First-principles data

crystal & case & functional & remark & result \\
\hline
hydroxylated (001) surface of anatase TiO$_{2}$ with 4.7 terminal OH groups per nm² & Ti atom (in Cl2HOTi; bonded to O and 2 Cl, and to 2 O of the surface) of the adsorbed product of the step O-TiCl3* + H2O → O-TiCl2(OH)* + HCl (earlier: TiCl4 binds at O-H and loses Cl as HCl), coverage 0.78 × 10¹⁴ cm⁻² & r2SCAN on r2SCAN+rVV10 geometries & the real surface's full reconstruction is left out; the product may have lower forms & ground-state q$_{Bader}$(Ti) 2.18 e \\
clean (001) face of TiSi$_{2}$ in the C54 structure & surface Ti atom (bonded to 8 Si, and to N of the adsorbate; 0.1 Å above the adsorbate-free surface's top heavy atom) beside intact adsorbed HNMe2, coverage 0.64 × 10¹⁴ cm⁻² & r2SCAN on r2SCAN+rVV10 geometries & the thin slab distorts; the surface is metastable, as it has a lower form & ground-state q$_{Bader}$(Ti) 1.33 e; Ti Bader charge (core-hole state, incl. hole charge) 0.93 e \\
clean TiN(100) & surface Ti atom (bonded to 5 N, and to S of the adsorbate; 0.1 Å below the adsorbate-free surface's top heavy atom) beside intact adsorbed EtSH, coverage 0.86 × 10¹⁴ cm⁻² & r2SCAN on r2SCAN+rVV10 geometries & - & ground-state q$_{Bader}$(Ti) 1.82 e; Ti Bader charge (core-hole state, incl. hole charge) 1.44 e \\